Simulation summary

crystal & space group & case & theory & remark & distance from the Ta atom to its nearest neighbour, S (charge +1) [Å] & distance from the Ta atom to its nearest neighbour, S (charge 0) [Å] \\
\hline
molybdenite (molybdenum disulfide) & P6$_3$/mmc & interstitial Ta atom & r2SCAN+rVV10 & this charge state isn't settled & 2.46 & 2.25 \\